Computed values

Q: What does GGA-PBEsol give for orthorhombic Zn4La4AsP3 (Imm2)?
A: The bulk modulus K is 88 GPa.

Task: estimate the DD-PBE0 result for tetragonal ZnHg2Be2S5 (I-4m2) (-3.6% uniaxial strain along [110], other dimensions held).
Answer: calculated direct gap Eg,dir 2.055 eV

Q: What does rev-vdW-DF2 give for rhombohedral GaTlSSe (R3m) (remark: doubtful: it includes the strain energy of another functional's geometry)?
A: The ΔHf is -0.35 eV/atom.

Q: What does HSE give for rhombohedral La4Sr3O9 (R3)?
A: The calculated band gap Eg is 4.68 eV.

Task: estimate the TASK result for orthorhombic Cu2SiTe3 (Cmc21).
Answer: me* 0.39 m0

Q: What does HSE give for tetragonal Ru3Ti2Nb (P4/mmm)?
A: The softest optical mode frequency at q = 0 (negative if unstable) is 112.4 cm-1.

Task: estimate the rVV10 result for monoclinic KSeS7 (Cm).
Answer: ΔHf -0.28 eV/atom

Q: What does HSE give for LuNbO4 (Pban)?
A: The crystal density is 7.840 g/cm³, the mean nearest-neighbour distance is 1.948 Å, the lattice constant a is 5.289 Å, the length of lattice vector b is 5.288 Å, the unit cell dimension c is 5.027 Å and the average distance from the Lu site to its 6 nearest neighbors is 2.316 Å.